compound & symmetry & system & functional & volume [Å³/atom] \\
\hline
BaAu2SiTe3Se & P1, triclinic & +1.6% axial strain in the [100] direction & hybrid DFT (HSE06) & 33.0 \\
GaAlNP & P3m1, trigonal & -1.5% axial strain in the [11-20] direction & rSCAN & 15.0 \\